DFT results

We ran r²SCAN+rVV10 on GeSe (Cmcm) and found that its calculated band gap is 0.00 eV. As measured, GeSe (Pnma) has a band gap of 1.08 eV (indirect).
When orthorhombic perovskite YGaO₃ (spin-restricted) is calculated with r2SCAN meta-GGA, the calculated band gap is 4.81 eV.
We ran r²SCAN+rVV10 on Au3P2 (Cmcm) (no spin) and found that its calculated band gap is 0.00 eV.
We ran HSE06 hybrid DFT on MgB₂C₆ (F222, no. 22) and found that its calculated band gap is 0.00 eV.